DFT results

Ag2 Al1 Pd4 (space group P1); DFT-HSE06; electronic DOS in a window of about ±0.4 eV centered on the Fermi energy 0.267 states/eV per atom
Al7 Co2 Ga1 Ir4 Rh2 (space group Cm), middle dopant pair; DFT-PBEsol (remark: doubtful: the cell, or its vacuum, may be too small for this result); defect–defect interaction energy (negative if attractive) 0.022 eV
Co3 Ge2 Zn2 (space group R-3m), (0001) facet, slab thickness = 6.4 Å; DFT-HSE06; workfunction 3.7 eV
Zr4AlN2 (space group Cmcm), P substituting for N, 25% P; OFR2; electronic DOS in a window of about ±0.4 eV centered on the Fermi energy 0.426 states/eV per atom
Li1 O2 (space group Pa-3), (001) facet, slab thickness = 4.8 Å; DFT-HSE06 (remark: doubtful: it includes the strain energy of another functional's geometry); surface energy per unit area -0.3 J/m^2
Pt1 Ta8 (space group Fmmm); HSE12s; electronic DOS in a window of about ±0.4 eV centered on the Fermi energy 0.722 states/eV per atom
Ag6 O8 S1 Si1 (space group I4_1/amd), Zn_Ag (4-fold site), sublattice concentration 1/12; DFT-r2SCAN; a 6.787 angstrom; c 18.88 angstrom; doped-site bond distance d_avg, averaged over the 4 nearest neighbours 2.102 angstrom; relative change in volume per atom 0.191 %
Ge2 Pt1 S2 Te2 (space group C2/m), 2D sheet, 1 layer thick; rVV10; ΔE_f -0.2 eV/atom
InSb-IV (space group Cmcm), Y_In (site 1 of 2), sublattice concentration 1/12; DFT-r2SCAN; electronic DOS in a window of about ±0.4 eV centered on the Fermi energy 0.341 states/eV per atom
Pb1 Te2 Zn1 (space group P3m1), 2D sheet, 1 layer thick; DFT (LDA); conduction-band effective mass 0.11 m_e
SnTeS4 (space group C2/m), sheet, 1 layer; rVV10; conduction-band effective mass 0.46 m_e
AuAg2In (space group I-4m2), Hg substituting for In, 1 in 8; DFT-r2SCAN; doped-site bond distance d_avg, averaged over the 12 nearest neighbours 2.969 angstrom; relative change in volume per atom -0.026 %
Ga2Te5 (space group C2/m); r2SCAN+D3(BJ); harmonic mean of the directional hole effective masses 0.292 m_e; Voigt–Reuss–Hill shear modulus 13.52 GPa; VRH Young's modulus 33.57 GPa
Ca1 Ga4 Ir1 (space group Pmma), Hg_Ga (next to 2 Ca, 8 Ga and 2 Ir), sublattice concentration 1/16; r2SCAN+SOC (remark: doubtful: it includes the strain energy of another functional's geometry); substitution energy E_sub 0.5 eV
F4 In2 Pb1, 2D sheet; HISS; conduction band minimum below the vacuum level 2.3 eV
Ag1 Cu4 Ni1 (space group P-3m1); HISS; electronic DOS in a window of about ±0.2 eV centered on the Fermi energy 0.209 states/eV per atom; spin polarisation near the Fermi level 1.58 %; maximum local spin moment 1.151 μB
AuBiSbF12 (space group P1); r2SCAN+D3(BJ); ΔE_f -1.9 eV/atom
C2 Mo2 Nb1 Ta1 (space group P3m1), W_Ta, sublattice concentration 1/4; HSE12s; electronic DOS in a window of about ±0.4 eV centered on the Fermi energy 0.315 states/eV per atom
Ge1 O3 Sn1 (space group P2_1/c); DFT-HSE06 (remark: doubtful: it includes the strain energy of another functional's geometry); ΔE_f -1.5 eV/atom
corundum-type Ti2O3, Cr_Ti, 25% Cr doping; DFT-r2SCAN (remark: doubtful); c 13.74 angstrom; doped-site bond distance d_avg, averaged over the 6 nearest neighbours 2.008 angstrom
Ca2 Ge1 S4 (space group Fddd), (010) facet, slab thickness = 12.1 Å; r2SCAN+rVV10+SOC (remark: doubtful: it includes the strain energy of another functional's geometry); surface energy per unit area 0.8 J/m^2
CuAu-ordered CuInS2, Bi_S, sublattice concentration 1/16; DFT-HSE06 (remark: doubtful: it includes the strain energy of another functional's geometry); substitution energy E_sub 2.4 eV
CsLaTe2 (space group R3m), (11-20) surface, 9.3 Å film; HISS; valence band maximum below the vacuum level 4.9 eV
ordered PtS0.5Se1.5, S_Pt^{0} (next to 1 S and 5 Se) in a sheet, cell size N_atoms = 24; DFT-r2SCAN; calculated largest energy gap near the Fermi level 1.068 eV; calculated HOMO-LUMO energy gap ΔE_HL 1.068 eV
Ta2VCr (space group P4/mmm); DFT-PBEsol; a 3.091 angstrom; c 6.215 angstrom; density ρ 13.00 g cm⁻³; mean nearest-neighbour distance 2.670 angstrom; avg. distance from V to its 8 NNs 2.705 angstrom; avg. distance from Ta to its 8 NNs 2.682 angstrom
MoCoNi2Si5 (space group I-4m2), Re substituting for Mo, 1 in 5; rev-vdW-DF2; electronic DOS in a window of about ±0.4 eV centered on the Fermi energy 0.466 states/eV per atom
Rh4 Sc3 Zn1 (space group R-3m), (10-10) facet, slab thickness = 6.4 Å; HISS; workfunction 3.7 eV
Au1 Bi2 Mg6 (space group P-62m), (10-10) facet, slab thickness = 6.6 Å; PET-OMat-S (machine-learned potential); surface energy per unit area 0.4 J/m^2
As1 K2 Pb2 Sb1 (space group P3m1), (11-20) facet, slab thickness = 6.6 Å; DFT-HSE06; calculated energy gap 0.8 eV
Ge1 Rh2 Zn1 (space group P4/mmm), (110) facet, slab thickness = 8.5 Å; BEEF-vdW (remark: doubtful); electronic DOS in a window of about ±0.2 eV centered on the Fermi energy 0.425 states/eV per atom
Cr12 Ir3 Rh1 (space group Fm-3); SevenNet-l3i5 (machine-learned potential); Voigt–Reuss–Hill shear modulus 61.02 GPa; VRH Young's modulus 170.1 GPa; frequency of the highest optical mode at Γ in the computed cell 282.1 1/cm; energy relative to the composition-weighted average of Cr3Ir and Cr3Rh in their Pm-3n forms -2.012 meV per atom; Hill-averaged Poisson ratio 0.393; polycrystalline longitudinal sound velocity 5.673 km s⁻¹
Al2 As5 B2 Ga1 (space group R3m), (11-20) facet, slab thickness = 5.6 Å; DFT-PBEsol; workfunction 5.1 eV